DFT results

ordered In0.5Ga0.5As, (100) film, film thickness ca. 12 Å, Miller–Bravais indices {11-20} in the hexagonal parent, P substitution at the outermost As positions; PBEsol; calculated band gap 0.92 eV